Simulation summary

RPBE+D4 run on F diffusion in bulk Rh (remark: the same calculation in r2SCAN missed its lab check) finished: Q = E_f + E_m (E_f = 0 if no defect must form) = 2.59 eV
r²SCAN run on Co diffusion along the Σ13 (31-40)[0001] symmetric tilt grain boundary in hcp Ru (remark: this method missed its lab check) finished: activation energy for diffusion along [0001] (including any defect formation energy) = 2.74 eV, activation energy for diffusion along [5-720] (including any defect formation energy) = 3.12 eV, change in diffusion activation energy from bulk to boundary (direction of lowest activation energy) = -2.07 eV, activation enthalpy of s·δ·D_gb relative to volume diffusion, lowest-energy direction = -2.70 eV
r²SCAN run on aluminum grain-boundary diffusion along the CSL Σ5 (310)[001] symmetric tilt boundary in face-centred cubic iridium (remark: this method missed its lab check) finished: activation energy for diffusion along [001] (including any defect formation energy) = 2.66 eV, activation energy for diffusion along [1-30] (including any defect formation energy) = 2.35 eV, change in diffusion activation energy from bulk to boundary (direction of lowest activation energy) = -1.76 eV, activation enthalpy of s·δ·D_gb relative to volume diffusion, lowest-energy direction = -1.94 eV
r²SCAN run on H diffusion along the coincidence interface of Rh(111) with N-terminated WC-type TaN(0001), matched at 16:13 surface cells, rotated by 13.9°, TaN strained by 1.5% and 1.5% (remark: this method missed its lab check; an idealized interface) finished: activation energy for diffusion along [-101] (including any defect formation energy) = 0.45 eV, activation energy for diffusion along [1-21] (including any defect formation energy) = 0.45 eV, change in diffusion activation energy from bulk to boundary (direction of lowest activation energy) = 0.07 eV, activation enthalpy of s·δ·D_gb relative to volume diffusion, lowest-energy direction = -0.12 eV
PBEsol run on Cl diffusion along the coincidence interface of Rh(111) with Si-terminated 3C-SiC(111), matched at 4:3 surface cells, rotated by 30°, SiC strained by 0.7% and 0.7% (remark: the same calculation in r2SCAN missed its lab check; an idealized interface) finished: activation energy for diffusion along [-101] (including any defect formation energy) = 2.61 eV, activation energy for diffusion along [1-21] (including any defect formation energy) = 2.61 eV
PBEsol run on Zr diffusion along the Σ11 (113)[1-10] symmetric tilt grain boundary in fcc Al (remark: the same calculation in r2SCAN missed its lab check) finished: activation energy for diffusion along [1-10] (including any defect formation energy) = 1.55 eV, activation energy for diffusion along [33-2] (including any defect formation energy) = 2.08 eV, change in diffusion activation energy from bulk to boundary (direction of lowest activation energy) = -0.40 eV, activation enthalpy of s·δ·D_gb relative to volume diffusion, lowest-energy direction = -0.74 eV
PBEsol run on Al diffusion along the coincidence interface of Cu(111) with N-terminated wurtzite AlN(000-1), commensurate 13:9 interface supercell, rotated 13.9°, AlN strained -2.2%/-2.2% (remark: the same calculation in r2SCAN missed its lab check; an idealized interface; the cell's two interfaces act on each other across the thin layer) finished: activation energy for diffusion along [-101] (including any defect formation energy) = 0.97 eV, activation energy for diffusion along [1-21] (including any defect formation energy) = 0.97 eV
r²SCAN run on intergranular diffusion of Mg along the Σ9 (221)[1-10] symmetric tilt boundary in fcc Cu (remark: this method missed its lab check) finished: activation energy for diffusion along [1-10] (including any defect formation energy) = 0.86 eV, activation energy for diffusion along [11-4] (including any defect formation energy) = 1.35 eV